{"compound": "BiSn4Sb3", "space_group": "Pm-3m", "method": "r²SCAN+rVV10", "Bi 6p orbital occupancy per atom": 3.2, "occupied Bi 6p band centre relative to E_F [eV]": -2.98, "Sb 5s orbital occupancy per atom": 1.7, "occupied Sb 5s band centre relative to E_F [eV]": -9.07, "Sb 5p orbital occupancy per atom": 3.3, "occupied Sb 5p band centre relative to E_F [eV]": -2.80}
{"compound": "Rh2CoRb3S6", "space_group": "C2/m", "method": "r2SCAN", "S 3p orbital occupancy per atom": 4.7, "centre of gravity of the occupied S 3p states with respect to the top of the valence band [eV]": -3.12}
{"compound": "Co2NiCu", "space_group": "R-3m", "method": "r2SCAN", "Co 3d orbital occupancy per atom": 7.8, "occupied Co 3d band centre relative to E_F [eV]": -2.83, "Ni 3d orbital occupancy per atom": 8.8, "occupied Ni 3d band centre relative to E_F [eV]": -2.36, "Cu 3d orbital occupancy per atom": 9.8, "occupied Cu 3d band centre relative to E_F [eV]": -3.17}
{"compound": "GaNi3Ti4", "space_group": "R-3m", "method": "r2SCAN", "Ga 4p orbital occupancy per atom": 2.8, "occupied Ga 4p band centre relative to E_F [eV]": -3.11}
{"compound": "Ga4Cu3La2Ge", "space_group": "P-4m2", "method": "r2SCAN", "Ga 4s orbital occupancy per atom": 1.2, "occupied Ga 4s band centre relative to E_F [eV]": -6.39, "Ga 4p orbital occupancy per atom": 2.3, "occupied Ga 4p band centre relative to E_F [eV]": -2.81, "Ge 4s orbital occupancy per atom": 1.3, "occupied Ge 4s band centre relative to E_F [eV]": -8.95}
{"compound": "AlNbHf10Sb4", "space_group": "I422", "method": "r2SCAN", "Sb 5s orbital occupancy per atom": 1.4, "occupied Sb 5s band centre relative to E_F [eV]": -10.50, "Sb 5p orbital occupancy per atom": 3.6, "occupied Sb 5p band centre relative to E_F [eV]": -3.91}
{"compound": "C4H2Cl2N2S", "space_group": "P21/c", "method": "r²SCAN+rVV10", "S 3p orbital occupancy per atom": 3.3, "centre of gravity of the occupied S 3p states with respect to the top of the valence band [eV]": -4.17, "Cl 3p orbital occupancy per atom": 5.0, "centre of gravity of the occupied Cl 3p states with respect to the top of the valence band [eV]": -3.60}
{"compound": "Ba3Zn2Sb4", "space_group": "C2/m", "method": "r²SCAN+rVV10", "Ba 5p orbital occupancy per atom": 6.0, "occupied Ba 5p band centre relative to E_F [eV]": -13.97, "Zn 3d orbital occupancy per atom": 10, "occupied Zn 3d band centre relative to E_F [eV]": -7.61, "Sb 5s orbital occupancy per atom": 1.8, "occupied Sb 5s band centre relative to E_F [eV]": -9.22}
{"compound": "AuRh2Ba8", "space_group": "C2/m", "method": "r²SCAN+rVV10", "Ba 5p orbital occupancy per atom": 6.0, "occupied Ba 5p band centre relative to E_F [eV]": -14.20, "Rh 4d orbital occupancy per atom": 9.1, "occupied Rh 4d band centre relative to E_F [eV]": -1.87, "Au 5d orbital occupancy per atom": 9.8, "occupied Au 5d band centre relative to E_F [eV]": -4.72}
{"compound": "Fe2CuI6Br2", "space_group": "P-1", "method": "r²SCAN+U+rVV10", "Cu 3d orbital occupancy per atom": 9.7, "centre of gravity of the occupied Cu 3d states with respect to the top of the valence band [eV]": -3.25, "Fe 3d orbital occupancy per atom": 6.1, "centre of gravity of the occupied Fe 3d states with respect to the top of the valence band [eV]": -5.50, "I 5p orbital occupancy per atom": 5.3, "centre of gravity of the occupied I 5p states with respect to the top of the valence band [eV]": -1.69}
{"compound": "double perovskite IrNiSr2O6", "space_group": "P21/c", "method": "r²SCAN+U", "Ni 3d orbital occupancy per atom": 8.1, "centre of gravity of the occupied Ni 3d states with respect to the top of the valence band [eV]": -3.21, "Ir 5d orbital occupancy per atom": 6.0, "centre of gravity of the occupied Ir 5d states with respect to the top of the valence band [eV]": -5.07, "O 2p orbital occupancy per atom": 5.1, "centre of gravity of the occupied O 2p states with respect to the top of the valence band [eV]": -2.82}
{"compound": "RbVS2O8", "space_group": "P-3", "method": "r²SCAN+U", "O 2p orbital occupancy per atom": 4.9, "centre of gravity of the occupied O 2p states with respect to the top of the valence band [eV]": -4.22}
{"compound": "CsEuB3H12", "space_group": "P21212", "method": "r2SCAN", "B 2p orbital occupancy per atom": 2.8, "centre of gravity of the occupied B 2p states with respect to the top of the valence band [eV]": -5.31, "H 1s orbital occupancy per atom": 1.0, "centre of gravity of the occupied H 1s states with respect to the top of the valence band [eV]": -6.48}
{"compound": "YKP2O7", "space_group": "Cmcm", "method": "r2SCAN", "K 3p orbital occupancy per atom": 6.0, "centre of gravity of the occupied K 3p states with respect to the top of the valence band [eV]": -11.48, "Y 4d orbital occupancy per atom": 1.1, "centre of gravity of the occupied Y 4d states with respect to the top of the valence band [eV]": -3.29, "P 3p orbital occupancy per atom": 1.1, "centre of gravity of the occupied P 3p states with respect to the top of the valence band [eV]": -4.88}
{"compound": "Al2Pd7Si2", "space_group": "Imm2", "method": "r2SCAN", "Pd 4d orbital occupancy per atom": 9.3, "occupied Pd 4d band centre relative to E_F [eV]": -3.72, "Al 3p orbital occupancy per atom": 2.1, "occupied Al 3p band centre relative to E_F [eV]": -3.84, "Si 3p orbital occupancy per atom": 2.7, "occupied Si 3p band centre relative to E_F [eV]": -4.45}
{"compound": "Mg3CrAu12", "space_group": "P4/mmm", "method": "r2SCAN", "Cr 3d orbital occupancy per atom": 5.0, "occupied Cr 3d band centre relative to E_F [eV]": -1.47, "Au 5d orbital occupancy per atom": 9.8, "occupied Au 5d band centre relative to E_F [eV]": -4.77}
{"compound": "ZnFr2F6", "space_group": "Fm-3m", "method": "r2SCAN", "Zn 3d orbital occupancy per atom": 9.5, "centre of gravity of the occupied Zn 3d states with respect to the top of the valence band [eV]": -5.30, "F 2p orbital occupancy per atom": 5.6, "centre of gravity of the occupied F 2p states with respect to the top of the valence band [eV]": -1.05}
{"compound": "Sc12Mn5C15", "space_group": "P-62m", "method": "r2SCAN", "Sc 3d orbital occupancy per atom": 1.7, "occupied Sc 3d band centre relative to E_F [eV]": -2.81, "Mn 3d orbital occupancy per atom": 5.7, "occupied Mn 3d band centre relative to E_F [eV]": -2.64, "C 2p orbital occupancy per atom": 3.3, "occupied C 2p band centre relative to E_F [eV]": -3.72}
{"compound": "Sn2PtPdSr", "space_group": "P4/nmm", "method": "r2SCAN", "Pd 4d orbital occupancy per atom": 9.4, "occupied Pd 4d band centre relative to E_F [eV]": -3.33, "Pt 5d orbital occupancy per atom": 9.2, "occupied Pt 5d band centre relative to E_F [eV]": -3.30, "Sn 5s orbital occupancy per atom": 1.5, "occupied Sn 5s band centre relative to E_F [eV]": -7.60}
{"compound": "NbGaMg2N4", "space_group": "Pmn21", "method": "r2SCAN", "Ga 4s orbital occupancy per atom": 0.8, "centre of gravity of the occupied Ga 4s states with respect to the top of the valence band [eV]": -7.75, "Ga 4p orbital occupancy per atom": 1.0, "centre of gravity of the occupied Ga 4p states with respect to the top of the valence band [eV]": -2.94, "Nb 4d orbital occupancy per atom": 3.0, "centre of gravity of the occupied Nb 4d states with respect to the top of the valence band [eV]": -2.71}
{"compound": "PuTlTeO6", "space_group": "Ima2", "method": "r²SCAN+U", "O 2p orbital occupancy per atom": 4.8, "centre of gravity of the occupied O 2p states with respect to the top of the valence band [eV]": -2.43}
{"compound": "C8H6ClFO3", "space_group": "P21", "method": "r²SCAN+rVV10", "Cl 3p orbital occupancy per atom": 5.1, "centre of gravity of the occupied Cl 3p states with respect to the top of the valence band [eV]": -2.80, "F 2p orbital occupancy per atom": 5.2, "centre of gravity of the occupied F 2p states with respect to the top of the valence band [eV]": -5.46}
{"compound": "Pt3B2", "space_group": "R-3c", "method": "r2SCAN", "Pt 5d orbital occupancy per atom": 8.8, "occupied Pt 5d band centre relative to E_F [eV]": -4.68, "B 2p orbital occupancy per atom": 2.5, "occupied B 2p band centre relative to E_F [eV]": -5.93}
{"compound": "12R-AlNaCs2F6", "method": "r2SCAN", "Cs 5p orbital occupancy per atom": 5.9, "centre of gravity of the occupied Cs 5p states with respect to the top of the valence band [eV]": -4.29, "Al 3p orbital occupancy per atom": 0.5, "centre of gravity of the occupied Al 3p states with respect to the top of the valence band [eV]": -2.73, "F 2p orbital occupancy per atom": 5.8, "centre of gravity of the occupied F 2p states with respect to the top of the valence band [eV]": -1.17}
{"compound": "Ca3CeV4O12", "space_group": "Pm", "method": "r²SCAN+U", "Ce 5d orbital occupancy per atom": 1.2, "occupied Ce 5d band centre relative to E_F [eV]": -5.14, "Ce 4f orbital occupancy per atom": 1.1, "occupied Ce 4f band centre relative to E_F [eV]": -0.74, "V 3d orbital occupancy per atom": 3.0, "occupied V 3d band centre relative to E_F [eV]": -4.07}
{"compound": "InRh2Ti2", "space_group": "P4/mbm", "method": "r2SCAN", "Ti 3d orbital occupancy per atom": 2.8, "occupied Ti 3d band centre relative to E_F [eV]": -2.13, "Rh 4d orbital occupancy per atom": 8.3, "occupied Rh 4d band centre relative to E_F [eV]": -2.98, "In 5s orbital occupancy per atom": 1.1, "occupied In 5s band centre relative to E_F [eV]": -6.27}
{"compound": "IrY6Ge2", "space_group": "P-62m", "method": "r2SCAN", "Ge 4p orbital occupancy per atom": 3.3, "occupied Ge 4p band centre relative to E_F [eV]": -2.20}
{"compound": "DyPr2K3S6", "space_group": "C2/m", "method": "r²SCAN+rVV10", "K 3p orbital occupancy per atom": 6.0, "centre of gravity of the occupied K 3p states with respect to the top of the valence band [eV]": -12.60, "Pr 5d orbital occupancy per atom": 1.8, "Dy 5d orbital occupancy per atom": 1.8, "S 3p orbital occupancy per atom": 4.9, "centre of gravity of the occupied S 3p states with respect to the top of the valence band [eV]": -1.28}
{"compound": "Ca3PdAl3", "space_group": "C2/m", "method": "r2SCAN", "Pd 4d orbital occupancy per atom": 9.5, "occupied Pd 4d band centre relative to E_F [eV]": -3.67, "Al 3p orbital occupancy per atom": 2.7, "occupied Al 3p band centre relative to E_F [eV]": -1.90}
{"compound": "Au2V6CN", "space_group": "P4/mmm", "method": "r2SCAN", "V 3d orbital occupancy per atom": 3.8, "occupied V 3d band centre relative to E_F [eV]": -2.15, "Au 5d orbital occupancy per atom": 9.5, "occupied Au 5d band centre relative to E_F [eV]": -5.41, "C 2p orbital occupancy per atom": 3.4, "occupied C 2p band centre relative to E_F [eV]": -4.41}
{"compound": "CdPt5As", "space_group": "P4/mmm", "method": "r2SCAN", "As 4p orbital occupancy per atom": 3.4, "occupied As 4p band centre relative to E_F [eV]": -5.54}
{"compound": "C26H22N2O10S2", "space_group": "P-1", "method": "r²SCAN+rVV10", "C 2p orbital occupancy per atom": 2.8, "centre of gravity of the occupied C 2p states with respect to the top of the valence band [eV]": -4.53, "H 1s orbital occupancy per atom": 0.6, "centre of gravity of the occupied H 1s states with respect to the top of the valence band [eV]": -5.80, "O 2p orbital occupancy per atom": 4.8, "centre of gravity of the occupied O 2p states with respect to the top of the valence band [eV]": -2.97}